{"formula": "TiVGe4", "sg": "F222", "xc": "PET-OMat-S (machine-learned potential)", "B0 [GPa]": 122}
{"formula": "Mn2CoNi", "sg": "Pmmm, No. 47", "xc": "PET-OMat-S (machine-learned potential)", "remark": "not the ground state", "B0 [GPa]": 175}